Computed values

reaction Al(acac)Cl* → Al(acac)* + Cl* on Al-terminated Ni2Al3(10-11), acac: acetylacetonate by harmonic transition-state theory on optB88-vdW//rev-vdW-DF2 (remark: the same calculation in rev-vdW-DF2 missed its lab check on barriers; the saddle has no imaginary mode on a rigid slab) => log10(k_f/s⁻¹) at 200 °C 5.6, log10(k_f/s⁻¹) at 300 °C 6.8, log10(k_f/s⁻¹) at 400 °C 7.6, log10 of the reverse rate constant in s⁻¹ at 300 °C, per site at unit coverages 8.3
the reaction HfF4* + Si* → HfF3* + SiF* on Si-terminated HfSi(210) (axes b < c < a) by harmonic transition-state theory on r2SCAN+rVV10//rev-vdW-DF2 (remark: the same calculation in rev-vdW-DF2 missed its lab check on barriers; the saddle is only one stage's, and another may be higher; the barrier may be too low, as DFT didn't follow the whole path; DFT didn't follow the whole path) => log10 k_fwd (s⁻¹ per site, unit coverages) at 200 °C -1.4, log10 k_fwd (s⁻¹ per site, unit coverages) at 300 °C 1.1, log10 k_fwd (s⁻¹ per site, unit coverages) at 400 °C 2.9, log10 of the reverse rate constant in s⁻¹ at 300 °C, per site at unit coverages 11.7